Within HSE06 ΔSCF on r2SCAN+rVV10 geometries, an O atom (in C9H24HfN3O3; bonded to H and O) of the adsorbed product of the step O-Hf(NEtMe)3* + O3 → O-Hf(NEtMe)2(NMeCHMe-OOOH)* (earlier: Hf(NEtMe)4 binds at O-H and loses NEtMe as HNEtMe) on α-cristobalite SiO2(101) with 4.9 single silanols per nm² (coverage 0.61 per nm²) (remark: its lab check passed, but had no case like this; the product may have lower forms; less sure, as electrons probably drifted into a level that the hole pulls down) is found to have an O 1s BE (vs. E_vac of the adsorbate-free surface, one-point calibration to experiment) of 540.00 eV and an O 1s BE shift from the substrate signal of 2.05 eV.